C40 TaSi2 (space group P6422), (0001) surface, 8.7 Å film / GGA-PBEsol / work function 4.2 eV; vs expt.: TaSi2 (P6222): work function = 4.71 eV (298 K)
HfSe(11-20) surface (space group P-6m2), 8.7 Å film / r²SCAN / work function 3.5 eV
Ga2Ni2S4Br3Cl, free-standing 2D crystal / GGA-PBEsol (remark: doubtful) / work function 5.5 eV
Fe5PtNi4 (space group Pmmm), (110) surface, 6.3 Å film / r²SCAN / work function 4.9 eV